r2SCAN meta-GGA gives Na4LiI5 [R-3m] a direction-averaged hole mass m_h (harmonic mean) of 0.880 m₀.
HISS gives LuK₃BrCl₅ [P1, triclinic] a Debye characteristic temperature from elastic data of 162.2 K.
HISS predicts that NiMo [P4/mmm, tetragonal] (remark: without LO-TO splitting) has a highest Γ-point phonon frequency of 244 1/cm.
r2SCAN+rVV10 gives SiTe [Cmc2₁, orthorhombic] an a-axis lattice constant of 3.843 Å, a b lattice parameter of 14.71 Å, a lattice constant c of 4.066 Å, a D_calc of 4.498 g cm⁻³, a nearest-neighbor distance averaged over all atoms of 2.454 Å and a min. NN distance for Si of 2.368 Å.